According to PBEsol, Al2O7Ti2 (C2/c, no. 15) has a mean atomic volume of 11.8 Å^3/atom.
According to PBEsol, hexagonal NiO3Sr (P63/mmc, no. 194) (uniaxial strain ∥ [1-100]: -3%) (remark: doubtful) has an electron effective mass m* of 1.19 m_e.